Simulation summary

wurtzite Al₀.₇₅Sc₀.₂₅N containing 8.33 at.% gallium relative to total cations, (0001) film, εxx = εyy = +2%, single SQS cell (Al₃₂Sc₁₂Ga₄N₄₈), single ferroelectric domain; r²SCAN (remark: not checked against measurements); elastic stiffness C11 304 GPa; elastic stiffness C12 126 GPa; elastic stiffness C13 121 GPa; elastic stiffness C33 210 GPa; elastic stiffness C44 114 GPa
Zn-Ta co-doped wurtzite GaN with 16.7% Zn and 8.33% Ta on the cation sites, 0 GPa, one Ga₃₆Zn₈Ta₄N₄₈ quasirandom supercell, lowest of the unconstrained ferroelectric switching paths found, 48 formula units; r²SCAN+rVV10 (remark: not checked against measurements); switching barrier Eb 111.1 meV per formula unit
NiAl (space group Pm-3m, cubic), isolated [110] nanowire with a diameter of 0.61 nm, made, 10 atoms per unit cell, composition Al₅Ni₅, T = 300 K, transport along the wire axis; PBEsol on rescaled r²SCAN geometries (remark: not checked against measurements; functionals differ widely on its moments; its moments gain little, and may vanish with more k-points); ballistic conductance G with a rigid -0.2 eV shift of the Fermi level 3.64 G₀; ballistic conductance G with a rigid -0.1 eV shift of the Fermi level 3.69 G₀; ballistic conductance G with a rigid +0.1 eV shift of the Fermi level 4.73 G₀; ballistic conductance G with a rigid +0.2 eV shift of the Fermi level 4.09 G₀
InGaZnO₄ (space group P2/m, monoclinic), In vacancy paired with a Si substitutional on Ga, Ga and Zn ordered in rows, charge -1, spin 1/2, on the In site with 6 O at a mean 2.19 Å, about C1 symmetry, nucleus: Ga with 5 O at 1.87 to 2.15 Å, 4.79 Å from the atom with the most spin; r²SCAN on HSE06 geometries (remark: the sign means little, as η is near 1); ⁶⁹Ga quadrupole coupling constant -7.22 MHz
reaction EtCpH* → (EtCp)* + H* on Si-terminated IrSi(011) (axes b < a < c), EtCpH: 1-ethylcyclopentadiene; harmonic transition-state theory on rev-vdW-DF2 (remark: this method missed its lab check on barriers); log10 kf(200 °C) in s⁻¹ 6.7; log10 kf(300 °C) in s⁻¹ 7.9; log10 kf(400 °C) in s⁻¹ 8.7; log10 kb (s⁻¹ per site, unit coverages) at 300 °C 8.9; log10 of the reactive sticking coefficient at 300 °C 0.0
(110) surface of ZnF₂ with one extra ZnF₂ unit, added Zn atom (originally bonded to 5 F) carrying 1 Cl (the surface has 1 F fewer), surface area of 1.65 nm² per cell; r²SCAN+rVV10; QTAIM charge of the Zn atom 1.41 e; Δz(Zn), outward positive 0.06 Å; length of the shortest bond between Zn and a surface atom 1.92 Å; number of bonds anchoring the zinc atom to the surface that remain 4
perovskite SrTiO₃:Ba (1 Ba_Sr per 4 f.u.), Pm phase under (001) epitaxial strain of 0%; r²SCAN+rVV10 (remark: not checked against measurements; for one orientation of the dopants); maximum oxygen offset with respect to its site in the ideal structure 0.05 Å
Cu (space group Fm-3m, cubic), adsorbed F* on the (100) facet, unreconstructed vicinal (9 -1 1) face with terraces 11.4 Å across, ledges along [011] decorated with one F per 7.6 Å, each binding to 1 Cu of the edge row; GGA-PBEsol (remark: not checked against measurements; on a coarse k-mesh; may be a saddle); energy relative to the most stable step site 0.58 eV
Pt (space group Fm-3m, cubic), N interstitial defect, in equilibrium with N₂ at 1 bar, compound phases excluded; r²SCAN+rVV10 on rescaled r²SCAN geometries (remark: the same calculation in r2SCAN missed its lab check on heats of solution; run without spin, though r2SCAN would give the crystal moments); log10 of the nitrogen solubility (atoms per host atom) at 100 °C -30.7; log10 of the nitrogen solubility (atoms per host atom) at 400 °C -19.0; log10 of the nitrogen solubility (atoms per host atom) at 800 °C -13.5
shorted metal-ferroelectric-metal structure of Pca2_1 Hf₀.₅Zr₀.₅O₂(001) with Mo(110) as top and bottom electrodes, 8-cation-layer monodomain film, cation-ordered, sharp interfaces, bcc Mo electrodes strained to the film lattice, 1/6 excess O per terminal cation at the top interface, P referenced to cubic fluorite and directed toward the top electrode; PBEsol on r²SCAN+rVV10 geometries (remark: the same calculation in HSE06 missed its lab check); electron barrier height for polarization directed away from the interface 1.40 eV; Schottky barrier for electrons ΦBn (P toward the contact) 1.30 eV; hole SBH at the interface on the tail side of the polarization vector 2.65 eV; hole injection barrier at the electrode to which the polarization points 2.75 eV
perovskite DyAlO3, stress-free, space group Pnma, pseudocubic axes a ≤ b ≤ c; PBEsol on r²SCAN+rVV10 geometries (remark: not checked against measurements); average Born effective charge of Dy along the a axis 3.75 e; site-averaged b-axis Born effective charge of dysprosium 4.00 e; mean dysprosium Born dynamical charge along c 4.00 e; average Born effective charge of Al along the a axis 2.94 e; site-averaged b-axis Born effective charge of aluminum 2.93 e; mean aluminum Born dynamical charge along c 2.93 e
Al₂O₃ (amorphous, surface OH: 7.2 nm⁻²), band of the Al-O stretch of OH bonded to Al (mixed with the motion of the slab's own bonds; one mode per cell) at the reacting site before the step O-H* + SiMe3(NMe2) → O-SiMe3* + HNMe2, in-plane cell area of 1.1 nm²; rev-vdW-DF2 (remark: not checked against measurements; one small patch, and a learned potential made the glass); infrared band strength per cell for out-of-plane polarisation 27 km/mol
the aqueous reaction HF + SiCl(OSiH3)3 → HCl + SiF(OSiH3)3, undissociated molecules at 1 mol/L in pure water, no explicit solvent; DLPNO-CCSD(T)/CBS//B3LYP-D4 plus ωB97M-V/SMD solvation (remark: checked against only a few measurements; the continuum hydrates HF too weakly); ΔrG(25 °C) -42.4 kJ mol⁻¹
a-InGaZnO (In:Ga:Zn = 4:2:3), O atom (bonded to 2 In and 2 Zn; 2.98 Å from the defect) at interstitial H (charge +1; as a hydroxyl; nearest metals Zn at 2.4 Å, In at 2.5 Å, Zn at 2.5 Å, In at 2.6 Å and In at 2.6 Å); HSE06 on r²SCAN geometries (remark: such values missed their lab check; a learned potential made the glass); C_Q(¹⁷O) -3.12 MHz
the gas-phase reaction Nb(NtBu)H3 → Nb(NtBu)H2 + H; ωB97M-V//PBE0-D3(BJ) (remark: not checked against measurements); BDE_298 298.3 kJ mol⁻¹; reaction Gibbs energy, ΔrG, at T = 298 K and p = 1 bar 261 kJ mol⁻¹; reaction Gibbs energy, ΔrG, at T = 500 K and p = 1 bar 234 kJ mol⁻¹; reaction Gibbs energy, ΔrG, at T = 700 K and p = 1 bar 207 kJ mol⁻¹
HfO₂ (space group P2₁/c, monoclinic), (-111)-oriented surface, baddeleyite structure, axes a < b < c, β = 100°, 15.7 Å slab, relaxed in the 1×1 cell, cut between atomic planes 0.67 Å apart, with O outermost on both sides, for the O atom 0.92 Å below the outermost atom; r²SCAN; out-of-plane displacement Δz from the bulk site (positive outward) 0.11 Å; in-plane displacement from the bulk position 0.07 Å; Bader charge -1.31 e; d_min(O-Hf) 2.054 Å
a-InGaZnO (In:Ga:Zn = 4:1:1), O atom (bonded to 2 In and 1 Ga; to 3 In and 1 Ga without the defect; 3.33 Å from the defect) at an O vacancy holding one H (charge -1; as H on metal; the missing O was bonded to 3 In and 1 Ga; nearest metals In at 1.6 Å, In at 1.7 Å, In at 2.5 Å, In at 3.3 Å and In at 3.4 Å); LAK on r²SCAN geometries (remark: such values missed their lab check; a learned potential made the glass; it may ionize in a larger cell; metals trap two of the electrons, and in HSE06 such forms are almost never as stable as charge +1); C_Q(¹⁷O) -2.78 MHz
the reaction NHN* → NH* + N* on Mo(321); rev-vdW-DF2; TS bond distance of the cleaving N–N bond 1.63 Å; absolute value of the transition-state imaginary frequency, frozen slab 480 cm^-1; Bader charge on the adsorbate in the transition state (net) -1.48 e; ZPE difference between transition state and initial state -0.04 eV
the reaction Al(CH3CH(CH2)CH3)3F* + RuF4* → Al(CH3CH(CH2)CH3)2F* + Ru(CH3CH(CH2)CH3)F4* on Al-terminated RuAl(100); r²SCAN+rVV10//rev-vdW-DF2 (remark: the same calculation in rev-vdW-DF2 missed its lab check; the barrier may be too low, as DFT didn't follow the whole path); transition-state energy relative to the separately adsorbed reactants 1.04 eV
SiO₂ (amorphous, surface OH: 4.1 nm⁻²), band of the O-H stretch of weakly hydrogen-bonded OH bonded to Si (one mode per cell), in-plane cell area of 1.5 nm²; r²SCAN+rVV10 (remark: such values missed their lab check in r2SCAN+rVV10; one small patch, and a learned potential made the glass); harmonic frequency 3748 cm^-1; harmonic frequency of the deuterated isotopologue (D replacing H) 2729 cm^-1
reaction Rh(C2H4)(Cp)* → Rh(Cp)* + C2H4* on Rh(211); optB88-vdW//rev-vdW-DF2 (remark: this method puts whole depositions too far uphill); energy change of the surface reaction, each species adsorbed on its own -0.73 eV
gas-phase dissociative electron attachment e⁻ + MnCp2 → MnCp⁻ + Cp; B2GP-PLYP-D3(BJ)//ωB97X-D3(BJ) (remark: not checked against measurements; a ground state's spin is unsure); thermodynamic energy threshold E_thr at 0 K 2.03 eV
gaseous MoOCl2(AsH3), name: (arsine)dichlorooxomolybdenum; ωB97M-V//ωB97X-D3(BJ) (remark: not checked against measurements; a ground state's spin is unsure); adiabatic ionization energy 7.62 eV
gas-phase ion-pair dissociation e⁻ + PO₂(OH) → PO(OH)⁺ + O⁻ + e⁻; PBE0-D3(BJ)//ωB97X-D3(BJ) (remark: not checked against measurements); thermodynamic energy threshold E_thr at 0 K 14.35 eV
wurtzite-type Al₀.₆₇Sc₀.₃₃N(0001) capacitor with Zr-terminated ZrN(111) electrodes at zero bias, idealized single-domain stack with sharp interfaces, film of 8 cation planes with minority cations ordered in zigzag chains, its in-plane lattice imposed on ZrN (NaCl prototype); PBEsol on r²SCAN+rVV10 geometries (remark: the same calculation in r2SCAN+rVV10 missed its lab check; a band edge may be pinned at the Fermi level; includes any change in the interface's bonding); electron barrier with polarization pointing away from the electrode minus that with it pointing toward the electrode 0.40 eV
monoclinic (P21/c) HfO2 with Sc on 6.25% of the cation sites and compensating vacancies on 1.56% of the O sites, clamped to the polar phase's (001) plane at 0% biaxial strain, in its own lowest orientation, one quasi-random Hf30Sc2O63 cell; LDA (remark: not checked against measurements); tr(ε^S)/3 (static, relative) 17.2; zero-frequency out-of-plane permittivity, strain-clamped, with the long axis along the film normal and an in-plane twofold axis 14.6; average high-frequency dielectric constant ε∞ 4.97; minimum principal static dielectric constant (clamped, constant strain) 14.3; intermediate principal value of the clamped static dielectric tensor 18.3; largest eigenvalue of the static dielectric tensor at fixed strain 19.0
neutral Cd atom interacting with a neutral Lu atom in vacuum, lowest state found, referenced to the free atoms; scalar-relativistic ωB97M-V (remark: not checked against measurements); energy relative to the separated atoms at R = 0.9 Å 398.6 eV; energy relative to the separated atoms at R = 1 Å 247.3 eV; energy relative to the separated atoms at R = 1.1 Å 158.4 eV; energy relative to the separated atoms at R = 1.2 Å 103.9 eV; energy relative to the separated atoms at R = 1.3 Å 69.06 eV; energy relative to the separated atoms at R = 1.4 Å 46.47 eV
monoclinic (P21/c) ZrO₂ with Ce on 12.5% of the cation sites, the dopants successively filling adjacent cation planes perpendicular to the polar phase's b axis, unstrained Zr₂₈Ce₄O₆₄ supercell; LDA (remark: not checked against measurements); total energy difference with respect to the polar Pca2_1 polymorph -9.5 meV per formula unit
I on P's site in free-standing monolayer phosphorene; r²SCAN+rVV10 (remark: such values missed their lab check); ε(0/-) − Ev 1.20 eV; Ec − ε(0/-) -0.17 eV; CTL (0/-1) w.r.t. vacuum -4.00 eV
Ga₂O₃ (amorphous), O atom (bonded to 3 Ga; 2.62 Å from the defect) at an O vacancy holding two H (charge 0; as two H on metals; the missing O was bonded to 3 Ga; nearest metals Ga at 1.8 Å, Ga at 1.8 Å, Ga at 2.5 Å, Ga at 3.1 Å and Ga at 3.5 Å); HSE06 on r²SCAN geometries (remark: such values missed their lab check; a learned potential made the glass); C_Q(¹⁷O) 5.74 MHz
amorphous In-Ga oxide (In:Ga = 1:1), Ga atom (bonded to 4 O; 3.34 Å from the defect) at an O vacancy (charge +2; the missing O was bonded to 2 In and 1 Ga; nearest metals In at 2.1 Å, Ga at 2.5 Å, In at 2.6 Å, In at 3.2 Å and In at 3.3 Å); r²SCAN (remark: not checked against measurements; a learned potential made the glass; includes a lasting rearrangement of the glass; without the cell's charged background, about 0.2 eV higher per unit of positive charge; with the core hole its sign may differ); initial-state Ga 1s core-level binding energy shift relative to the Ga average in the defect-free film 0.44 eV; initial-state Ga 1s core-level binding energy shift relative to the same atom in the defect-free structure 0.42 eV
CuAl (space group C2/m, monoclinic), Cu on the Al site, 4i Wyckoff site of Al, closest atom Cu at a distance of 2.43 Å, unit cell with β = 125°; r²SCAN; relaxation volume in a 240-site supercell -3.0 Å^3; separation between the defect atom and its nearest Cu neighbour 2.46 Å; distance of the Cu defect atom from the centre of its site 0.08 Å; Bader charge on the Cu point-defect atom -0.26 e